Ca at the Σ9 (114)[1-10] symmetric tilt grain boundary in bcc Mo, substituting for Mo 1.4 Å from the boundary plane, one solute atom per 0.84 nm²
functional: r²SCAN
remark: this method missed its lab check
segregation energy from a substitutional site in bulk Mo (negative if bound): -1.24 eV